Sn2Ge8S2TeSe7 in Pm | PET-OMat-S (machine-learned potential) | bulk modulus 33 GPa
Ni₅Pd₃ in #65 | EAM (force field) | bulk modulus 147 GPa
Ca₄Ir₂N₄PdPt in #69 | PET-OMat-S (machine-learned potential) | bulk modulus 107 GPa
CuAgZnBr4 in P222 | GFN1-xTB (tight binding) (remark: doubtful: it relaxed to a cell whose proportions differ from the given one's by over 8%) | bulk modulus 19 GPa
In2MnMoO6 in R3 | PET-OMat-S (machine-learned potential) | bulk modulus 141 GPa
Cl₄La₃NdTe₄ in #107 | PET-OMat-S (machine-learned potential) | bulk modulus 55 GPa
CaFe₂Si₂ in #69 | PET-OMat-S (machine-learned potential) | bulk modulus 96 GPa
CN₃Nb₂Zr₂ in #160 | PBEsol | bulk modulus 289 GPa
AgCuTi₂Zr₂ in #99 | PBEsol | bulk modulus 120 GPa
Fe2Co2Pd4As3P in Fmm2 | PBEsol | bulk modulus 189 GPa
CoRu₃V₄ in #229 | HSEsol | bulk modulus 247 GPa
CaMgO₈W₂ in #82 | PBEsol (remark: doubtful: the cell is unstable against strain in DFT) | bulk modulus 90 GPa